When the reaction Ru(PhEt)(Et-chd) → Ru(PhEt)* + Et-chd (Ru(PhEt)(Et-chd) = (1-ethyl-1,4-cyclohexadiene)(ethylbenzene)ruthenium) at a full inhibitor layer of butylphosphonic acid (bound by BuPO3H2 + OH* → PC4H10O3* + H2O; 3.4 per nm²) on amorphous SiO2 with 4.1 OH/nm² (lateral cell area 1.45 nm², under 10 Pa of gas) is calculated with transition-state theory on optB88-vdW//r2SCAN+rVV10 (remark: not checked against measurements; from a constrained structure, not a true saddle; one patch of a glass that a learned potential made; the constraint may raise the top; the slab has a lower form; the true top may be higher; with estimated vibrations), the log10 k_fwd (k_fwd in s⁻¹, adsorbed reactant) at 250 °C is -26.3.

We ran r2SCAN meta-GGA on the Si_Hf–H_i complex in ferroelectric orthorhombic HfO2 (charge -1, C1 symmetry, local vibrational mode: the 5th highest of 6, mainly a stretch of O-Si) and found that its normalized kinetic energy distribution (KED) weight in the mode for a neighboring O atom 1.66 Å away from the defect's Si is 0.57, its fractional contribution of the defect's silicon atom to the kinetic energy of the mode is 0.25 and its normalized kinetic energy distribution (KED) weight in the mode for a neighboring O atom 1.67 Å away from the defect's Si is 0.09.